Simulation summary

Zr4ZnGaC2 (P-6m2) / HSE06 / D(E) averaged from about 0.4 eV below to about 0.4 eV above EF 0.424 states/eV per atom
AlHfIr2Sr (I-4m2), neutral strontium monovacancy, 25-atom cell / LDA / D(E) averaged from about 0.4 eV below to about 0.4 eV above EF 0.496 states/eV per atom
AlMnS4Y (Imma), neutral aluminum monovacancy, 28-atom cell / GGA-PBEsol (remark: not the ground state) / D(E) averaged from about 0.4 eV below to about 0.4 eV above EF 0.251 states/eV per atom / spin polarization ratio near the Fermi energy 76.16 % / total magnetic moment per cell 16.95 Bohr magnetons / maximum local spin moment 3.721 Bohr magnetons
EuI4La (C2/c), hafnium on the europium site, 1 in 4 / HSE06 (remark: doubtful) / D(E) averaged from about 0.4 eV below to about 0.4 eV above EF 0.143 states/eV per atom
Ge2Sn3 (Cm) / HSEsol / D(E) averaged from about 0.4 eV below to about 0.4 eV above EF 0.044 states/eV per atom
BaCrS3 (P63/mmc), ytterbium on the barium site, 16.7% Yb / LDA (remark: 4f moments left out) / D(E) averaged from about 0.4 eV below to about 0.4 eV above EF 0.555 states/eV per atom / spin polarization ratio near the Fermi energy 51.23 % / total magnetic moment per cell 10.97 Bohr magnetons / maximum local spin moment 1.750 Bohr magnetons
Bi2MnSc6 (P-62m) / HSE06 / D(E) averaged from about 0.4 eV below to about 0.4 eV above EF 0.460 states/eV per atom
CoFe3Ta2 (R-3m), neutral oxygen in an interstitial position, 24-atom cell / HSE06 / D(E) averaged from about 0.4 eV below to about 0.4 eV above EF 0.559 states/eV per atom / spin polarization ratio near the Fermi energy 35.23 % / total magnetic moment per cell 40.33 Bohr magnetons / maximum local spin moment 3.118 Bohr magnetons
AgAs4Ca2Pd3 (P-4m2), neutral native silver interstitial, 40-atom cell / HSE06 / D(E) averaged from about 0.4 eV below to about 0.4 eV above EF 0.284 states/eV per atom
Mo2Pd2TiV (Imma) / LDA / D(E) averaged from about 0.4 eV below to about 0.4 eV above EF 0.729 states/eV per atom
RhTa4V3 (P4/mmm), iron on the vanadium site (site 3 of 3), 1 in 12 / GGA-PBEsol / D(E) averaged from about 0.4 eV below to about 0.4 eV above EF 0.997 states/eV per atom
Mn2Ga3 (P4/m), Pb substituting for Ga (next to 8 Ga and 4 Mn), 1 in 18 / HSE12 / D(E) averaged from about 0.4 eV below to about 0.4 eV above EF 0.314 states/eV per atom / spin polarization ratio near the Fermi energy -23.47 % / total magnetic moment per cell 46.92 Bohr magnetons / maximum local spin moment 4.224 Bohr magnetons
Ca3HfPd4 (P4/mmm), neutral carbon in an interstitial position, 32-atom cell / HSE06 / D(E) averaged from about 0.4 eV below to about 0.4 eV above EF 0.381 states/eV per atom
Y2Cu3Si (Pmm2), In substituting for Si, 1 in 4 / GGA-PBEsol / D(E) averaged from about 0.4 eV below to about 0.4 eV above EF 0.598 states/eV per atom
GdMn3O12V4 (Im-3), nickel on the manganese site, 1 in 6 / HSE06 (remark: doubtful: the cell isn't fully relaxed) / D(E) averaged from about 0.4 eV below to about 0.4 eV above EF 0.153 states/eV per atom / spin polarization ratio near the Fermi energy 99.97 % / total magnetic moment per cell 49 Bohr magnetons / maximum local spin moment 7.015 Bohr magnetons
Sc2SnZn2 (P4/mbm), neutral scandium monovacancy, 30-atom cell / r²SCAN+SOC / D(E) averaged from about 0.4 eV below to about 0.4 eV above EF 0.533 states/eV per atom